Calculated properties

Al₃IrCa (space group I4mm, tetragonal); rev-vdW-DF2; density of states within about 0.2 eV of the Fermi level 0.535 states/eV per atom
B2 PdMn; DFT-PBEsol (remark: not the ground state); density of states within about 0.2 eV of the Fermi level 0.584 states/eV per atom; spin polarisation near the Fermi level -54.98 %; largest spin moment on one atom 3.949 μB; vs experimental value: PdMn (P4/mmm): ordered moment 4.4 μB (for Mn, neutron diffraction)
Hf2NbCN2 (space group I4mm); DFT-HSE06; density of states within about 0.2 eV of the Fermi level 0.252 states/eV per atom
CsCl-type RuV; r2SCAN+rVV10; density of states within about 0.2 eV of the Fermi level 1.507 states/eV per atom; mean Fermi velocity 3.192 10⁵ m/s
TaO (space group P4/nmm, tetragonal); DFT-r2SCAN; density of states within about 0.2 eV of the Fermi level 0.624 states/eV per atom; mean Fermi velocity 3.855 10⁵ m/s
ZnAgAu₂ (space group P4/mmm, tetragonal); r2SCAN+D3(BJ); density of states within about 0.2 eV of the Fermi level 0.249 states/eV per atom; mean Fermi velocity 12.13 10⁵ m/s
Zr2Zn2GaSn (space group P-6m2); DFT (LDA); density of states within about 0.2 eV of the Fermi level 0.313 states/eV per atom
L12 Ru₃Nb; SCAN+rVV10; density of states within about 0.2 eV of the Fermi level 0.991 states/eV per atom; mean Fermi velocity 5.264 10⁵ m/s
T′-CuLa₂O₄, -2.25% biaxial strain in the (100) plane; HISS; density of states within about 0.2 eV of the Fermi level 0.083 states/eV per atom; energy relative to the unstrained cell 10.58 meV/atom; mean in-plane stress, positive in tension -5.393 GPa
Bi₂Mn (space group Pnnm, orthorhombic), on the lattice of MnSb2; DFT-PBEsol; density of states within about 0.2 eV of the Fermi level 0.519 states/eV per atom; spin polarisation near the Fermi level -40.29 %; largest spin moment on one atom 1.128 μB
SnLiCa (space group I4/mmm, tetragonal); PBEsol+D3(BJ); density of states within about 0.2 eV of the Fermi level 0.594 states/eV per atom
CuAl2-type FeGe₂, -1.6% uniaxial strain along [001]; DFT-PBEsol; density of states within about 0.2 eV of the Fermi level 0.461 states/eV per atom; spin polarisation near the Fermi level -25.09 %; largest spin moment on one atom 1.200 μB; energy relative to the unstrained cell 3.015 meV/atom; uniaxial stress, positive in tension -4.490 GPa; vs experimental value: unstrained FeGe2 (I4/mcm): ordered moment 1 μB (for Fe, 4.2 K, approximate)
NbRuCu4 (space group F-43m); DFT-PBEsol; density of states within about 0.2 eV of the Fermi level 0.593 states/eV per atom; shear modulus (Hill average) 86.45 GPa; Young's modulus (Hill average) 229.0 GPa; elastic constant C11 359.9 GPa; elastic constant C12 146.2 GPa; elastic constant C44 74.98 GPa
CoFe₄Cr (space group F-43m, cubic), on the lattice of CrFe4Pd; DFT-PBEsol (remark: doubtful); density of states within about 0.2 eV of the Fermi level 0.990 states/eV per atom; spin polarisation near the Fermi level -15.06 %; largest spin moment on one atom 2.486 μB
Ga₃Sr₂Ge (space group Pmm2, orthorhombic), on the lattice of Sr2Al3Ge; DFT-HSE06; density of states within about 0.2 eV of the Fermi level 0.238 states/eV per atom
Na2Rh (space group Fm-3m); r2SCAN+SOC; density of states within about 0.2 eV of the Fermi level 1.383 states/eV per atom; largest spin moment on one atom 1.027 μB; largest orbital moment on one atom, in size 0.235 μB
Nb₃Ge₅As (space group C2, monoclinic); MS1; density of states within about 0.2 eV of the Fermi level 0.353 states/eV per atom
TiSn₂Se₄Te₂ (space group C2/m, monoclinic), at 4.5 GPa; rVV10; density of states within about 0.2 eV of the Fermi level 0.417 states/eV per atom
Zn2Ge2Bi3As (space group C2), on the lattice of Zn2Sn2Bi3As; DFT-r2SCAN; density of states within about 0.2 eV of the Fermi level 0.067 states/eV per atom
C15 Co₂La; vdW-DF-C09; density of states within about 0.2 eV of the Fermi level 1.385 states/eV per atom; spin polarisation near the Fermi level -19.47 %; largest spin moment on one atom 0.106 μB
B2 NiMn (space group Pm-3m), +0.8% uniaxial strain along [110]; DFT-PBEsol; density of states within about 0.2 eV of the Fermi level 0.770 states/eV per atom; mean Fermi velocity 3.297 10⁵ m/s; spin polarisation near the Fermi level -63.09 %; largest spin moment on one atom 3.424 μB; energy relative to the unstrained cell -0.521 meV/atom; uniaxial stress, positive in tension -0.032 GPa
AgPd (space group Pm-3m, cubic); DFT-r2SCAN (remark: doubtful: the average over energy may be far from the value at the Fermi level itself, and can even change the other way); density of states within about 0.2 eV of the Fermi level 0.477 states/eV per atom
VCr3 (space group Fm-3m); DFT-PBEsol; density of states within about 0.2 eV of the Fermi level 0.537 states/eV per atom; mean Fermi velocity 5.212 10⁵ m/s; shear modulus (Hill average) 113.4 GPa; Young's modulus (Hill average) 297.4 GPa; elastic constant C11 496.9 GPa; elastic constant C12 144.4 GPa
NiP₂ (space group Pnnm, orthorhombic); DFT (LDA); density of states within about 0.2 eV of the Fermi level 0.237 states/eV per atom